Simulation summary

bare Cu(111), reaction Ru(dmpd)2 → Ru(dmpd)* + dmpd* (Ru(dmpd)2 = bis(2,4-dimethylpentadienyl)ruthenium) at a full inhibitor layer of aniline (bound by aniline → C6H6N* + ½ H2; 5.4 per nm²), less one molecule per cell,, 1.48 nm² cell, gas at 10 Pa
functional: transition-state theory on r2SCAN+rVV10
remark: not checked against measurements; a surface atom is drawn up, over an unknown barrier; from a constrained structure, not a true saddle; the inhibitors move aside, over an unknown barrier; with estimated vibrations
log10 of the prefactor of the reaction from the adsorbed state in s⁻¹ (250 °C): 14.4
log10 of the rate constant of the reaction from the adsorbed state in s⁻¹ (250 °C): -19.2

Ru(0001) (clean surface), reaction [C4H9S]* + Ru(acac)3 → acac* + [C4H9S]Ru(acac)2 (Ru(acac)3 = tris(acetylacetonato)ruthenium) at a full inhibitor layer of butanethiol (bound by BuSH → C4H9S* + ½ H2; 5.7 per nm²), lateral cell area 1.57 nm², under 10 Pa of gas
functional: transition-state theory on r2SCAN+rVV10
remark: not checked against measurements; a surface atom is drawn up, over an unknown barrier; an inhibitor lifts off the surface, over an unknown barrier; from a constrained structure, not a true saddle; includes a rearrangement of the surface; its electronic state is in doubt; the top may be a constrained point on the way into the layer; with estimated vibrations
log10 of the prefactor of the reaction from the adsorbed state in s⁻¹ (250 °C): 8.6
log10 of the rate constant of the reaction from the adsorbed state in s⁻¹ (250 °C): -62.1

H-passivated Ge(100)-2×1 with each dimer atom bonded to one H, reaction MoCl5 → MoCl4* + Cl*, lateral cell area 1.28 nm², under 10 Pa of gas
functional: transition-state theory on r2SCAN+rVV10
remark: this method missed its lab check on sticking probabilities; a lower path may exist; an electron probably moves on adsorption; with estimated vibrations
log10 of the prefactor of the reaction from the adsorbed state in s⁻¹ (250 °C): 13.1
log10 of the rate constant of the reaction from the adsorbed state in s⁻¹ (250 °C): 2.9

bare C54-TiSi$_{2}$(001) slab, reaction [C6H6N]* + MoCl5 → Cl* + [C6H6N]MoCl4 at a full inhibitor layer of aniline (bound by aniline → C6H6N* + H*; 4.5 per nm²), lateral cell area 1.57 nm², under 10 Pa of gas
functional: transition-state theory on r2SCAN+rVV10
remark: not checked against measurements; from a constrained structure, not a true saddle; the adsorbed precursor is ionized, so this holds only at about one per cell; the slab has a lower form; with estimated vibrations
log10 of the prefactor of the reaction from the adsorbed state in s⁻¹ (400 °C): 10.7
log10 of the rate constant of the reaction from the adsorbed state in s⁻¹ (400 °C): -1.7

amorphous HfO$_{2}$ surface with 6.7 F atoms per nm², reaction [C2H6N]* + MoO2Cl2 → Cl* + [C2H6N]MoO2Cl at a full inhibitor layer of (dimethylamino)trimethylsilane (bound by SiMe3(NMe2) + F* → C2H6N* + SiC3H9F; 2.5 per nm²), less one molecule per cell,, lateral cell area 1.19 nm², under 10 Pa of gas
functional: transition-state theory on r2SCAN+rVV10
remark: not checked against measurements; one patch of a glass that a learned potential made; the slab has a lower form; with estimated vibrations
log10 of the prefactor of the reaction from the adsorbed state in s⁻¹ (400 °C): 13.2
log10 of the rate constant of the reaction from the adsorbed state in s⁻¹ (400 °C): -3.5

amorphous SiO2 with 4.1 OH per nm², reaction RuCpEt(CO)2 → Ru(C5H5)Et(CO)* + CO (RuCpEt(CO)2 = dicarbonyl(cyclopentadienyl)(ethyl)ruthenium) at a full inhibitor layer of bis(dimethylamino)dimethylsilane (bound by SiMe2(NMe2)2 + H* → SiC4H12N* + C2H7N; 2.1 per nm²), less one molecule per cell,, 1.45 nm² cell, gas at 10 Pa
functional: transition-state theory on r2SCAN+rVV10
remark: not checked against measurements; from a constrained structure, not a true saddle; one patch of a glass that a learned potential made; the reference layer relaxed to a lower form; the slab has a lower form; with estimated vibrations
log10 of the prefactor of the reaction from the adsorbed state in s⁻¹ (250 °C): 13.1
log10 of the rate constant of the reaction from the adsorbed state in s⁻¹ (250 °C): -12.0

Ru(0001) surface covered by disordered RuO$_{2}$ with 3.8 OH/nm² (Ru native-oxide model), reaction Ru(EtCp)2 → Ru(EtCp)* + EtCp* (Ru(EtCp)2 = bis(ethylcyclopentadienyl)ruthenium), lateral cell area 1.57 nm², under 10 Pa of gas
functional: transition-state theory on r2SCAN+rVV10
remark: this method missed its lab check on sticking probabilities; a lower path may exist; one patch of a glass that a learned potential made; the saddle covers only part of the step; with estimated vibrations
log10 of the prefactor of the reaction from the adsorbed state in s⁻¹ (250 °C): 11.8
log10 of the rate constant of the reaction from the adsorbed state in s⁻¹ (250 °C): -2.3

GaN(0001) fully covered by OH and H$_{2}$O in a 3:1 ratio, one per top Ga site, reaction MoF6 → MoF5* + F*, lateral cell area 1.05 nm², under 10 Pa of gas
functional: transition-state theory on r2SCAN+rVV10
remark: this method missed its lab check on sticking probabilities; includes a surface proton's move; other bonds change too; the polar slab has an unscreened field; the saddle may be that of another motion; the slab has a lower form; with estimated vibrations
log10 of the prefactor of the reaction from the adsorbed state in s⁻¹ (250 °C): 13.8
log10 of the rate constant of the reaction from the adsorbed state in s⁻¹ (250 °C): 1.3

β-Si3N4(0001) with 6.0 Si-H and 6.0 NH per nm², reaction MoF6 → MoF5* + F* (opening one of the surface's Si-N bonds), 1.50 nm² cell, gas at 10 Pa
functional: transition-state theory on r2SCAN+rVV10
remark: this method missed its lab check on sticking probabilities; includes a rearrangement of the surface; the adsorbed molecule has a nearly broken bond; the path was followed in a higher electronic state; with estimated vibrations
log10 of the prefactor of the reaction from the adsorbed state in s⁻¹ (250 °C): 11.4
log10 of the rate constant of the reaction from the adsorbed state in s⁻¹ (250 °C): -19.6

Mo(110) (clean surface), reaction Mo(cht)(CO)3 → Mo(cht)(CO)2* + CO* (Mo(cht)(CO)3 = tricarbonyl(cycloheptatriene)molybdenum) at a full inhibitor layer of bis(dimethylamino)dimethylsilane (bound by SiMe2(NMe2)2 → SiC6H17N2* + ½ H2; 2.0 per nm²), lateral cell area 1.54 nm², under 10 Pa of gas
functional: transition-state theory on r2SCAN+rVV10
remark: not checked against measurements; from a constrained structure, not a true saddle; the inhibitors move aside, over an unknown barrier; the rate leaves out the wait in a deeper state, so may be far too fast; the top may be a constrained point on the way into the layer; with estimated vibrations
log10 of the prefactor of the reaction from the adsorbed state in s⁻¹ (250 °C): 10.1

bare cubic TaN(100), distorted, reaction [C6H6N]* + Hf(NMe2)4 → NMe2* + [C6H6N]Hf(NMe2)3* (Hf(NMe2)4 = tetrakis(dimethylamido)hafnium) at a full inhibitor layer of aniline (bound by aniline → C6H6N* + ½ H2; 3.9 per nm²), less one molecule per cell,, 1.54 nm² cell, gas at 10 Pa
functional: transition-state theory on r2SCAN+rVV10
remark: not checked against measurements; an upper limit; from a constrained structure, not a true saddle; its electronic state is in doubt; the ideal slab's distortion is peculiar to this cell; the true top may be higher; with estimated vibrations
log10 of the prefactor of the reaction from the adsorbed state in s⁻¹ (250 °C): 6.6
log10 of the rate constant of the reaction from the adsorbed state in s⁻¹ (250 °C): -19.8

a-WO$_{3}$ with 4.1 OH/nm² (W native oxide model), reaction O-H* + HfCl4 → O-HfCl3* + HCl at a full inhibitor layer of butylphosphonic acid (bound by BuPO3H2 + OH* → PC4H10O3* + H2O; 1.4 per nm²), lateral cell area 1.46 nm², under 10 Pa of gas
functional: transition-state theory on r2SCAN+rVV10
remark: not checked against measurements; one patch of a glass that a learned potential made; with estimated vibrations
log10 of the prefactor of the reaction from the adsorbed state in s⁻¹ (250 °C): 13.1
log10 of the rate constant of the reaction from the adsorbed state in s⁻¹ (250 °C): 5.9

bare (100) face of TiN, reaction ZrCp(NMe2)3 → Zr(NMe2)3* + C5H5* (ZrCp(NMe2)3 = (cyclopentadienyl)tris(dimethylamido)zirconium), lateral cell area 1.16 nm², under 10 Pa of gas
functional: transition-state theory on r2SCAN+rVV10
remark: this method missed its lab check on sticking probabilities; crowded by its periodic images; from a constrained structure, not a true saddle; with estimated vibrations
log10 of the prefactor of the reaction from the adsorbed state in s⁻¹ (250 °C): 12.4
log10 of the rate constant of the reaction from the adsorbed state in s⁻¹ (250 °C): 1.1

W(110) (clean surface), reaction [C4H9S]* + Hf(NMe2)4 → NMe2* + [C4H9S]Hf(NMe2)3 (Hf(NMe2)4 = tetrakis(dimethylamido)hafnium) at a full inhibitor layer of butanethiol (bound by BuSH → C4H9S* + ½ H2; 6.1 per nm²), less one molecule per cell,, lateral cell area 1.48 nm², under 10 Pa of gas
functional: transition-state theory on r2SCAN+rVV10
remark: not checked against measurements; from a constrained structure, not a true saddle; the reference layer relaxed to a lower form; with estimated vibrations
log10 of the prefactor of the reaction from the adsorbed state in s⁻¹ (250 °C): 8.5
log10 of the rate constant of the reaction from the adsorbed state in s⁻¹ (250 °C): -40.2

H-passivated Si(100)-2×1 with each dimer atom bonded to one H, reaction MoO2Cl2 → MoOCl2* + O*, lateral cell area 1.18 nm², under 10 Pa of gas
functional: transition-state theory on r2SCAN+rVV10
remark: this method missed its lab check on sticking probabilities; a lower, reacted state exists; a spin crossing wasn't calculated; a structure isn't fully relaxed; the path was followed in a higher electronic state; with estimated vibrations
log10 of the prefactor of the reaction from the adsorbed state in s⁻¹ (250 °C): 12.4
log10 of the rate constant of the reaction from the adsorbed state in s⁻¹ (250 °C): 1.7

hydroxylated wurtzite ZnO(0001) (5.6 bridging OH/nm²), reaction O-[C3H9Si]* + Hf(NMe2)4 → O-Hf(NMe2)3* + [C3H9Si]NMe2 (Hf(NMe2)4 = tetrakis(dimethylamido)hafnium) at a full inhibitor layer of (dimethylamino)trimethylsilane (bound by SiMe3(NMe2) + H* → SiC3H9* + C2H7N; 2.8 per nm²), lateral cell area 1.44 nm², under 10 Pa of gas
functional: transition-state theory on r2SCAN+rVV10
remark: not checked against measurements; a higher saddle may lie on the way; from a constrained structure, not a true saddle; the polar slab has an unscreened field; with estimated vibrations
log10 of the prefactor of the reaction from the adsorbed state in s⁻¹ (250 °C): 7.7
log10 of the rate constant of the reaction from the adsorbed state in s⁻¹ (250 °C): -20.1

Si$_{0.5}$Ge$_{0.5}$(100) with OH on each dimer's Si and H on its Ge, on alternate sides of the row, reaction MoO2Cl2 → MoOCl2(H)* + O* (in which the surface's Si-Ge bond parts, with what it took from the surface in brackets, with further changes of bonds), lateral cell area 1.22 nm², under 10 Pa of gas
functional: transition-state theory on r2SCAN+rVV10
remark: this method missed its lab check on sticking probabilities; a lower, reacted state exists; one random arrangement of the alloy; with estimated vibrations
log10 of the prefactor of the reaction from the adsorbed state in s⁻¹ (250 °C): 12.2
log10 of the rate constant of the reaction from the adsorbed state in s⁻¹ (250 °C): 3.2